First-principles data

Task: estimate the transition-state theory on r2SCAN+rVV10 result for the reaction [C6H4N3]* + Hf(NMe2)4 → NMe2* + [C6H4N3]Hf(NMe2)3 (Hf(NMe2)4 = tetrakis(dimethylamido)hafnium) at a full inhibitor layer of benzotriazole (bound by benzotriazole + NH2* → C6H4N3* + NH3; 3.4 per nm²) on amorphous Si3N4, surface groups: 4.3 NH2/nm² + 4.3 NH/nm² (1.16 nm² periodic slab, gas held at 10 Pa) (remark: not checked against measurements; from a constrained structure, not a true saddle; its edge-sharing tetrahedra may be unusually reactive; one patch of a glass that a learned potential made; the final products' energy is unknown; the slab has a lower form; with estimated vibrations).
Answer: log10 of the site-normalized net reaction rate in s⁻¹ at 150 °C, with competing channels neglected -36.9, log10 of the site-normalized net reaction rate in s⁻¹ at 250 °C, with competing channels neglected -31.1 and log10 of the site-normalized net reaction rate in s⁻¹ at 350 °C, with competing channels neglected -27.2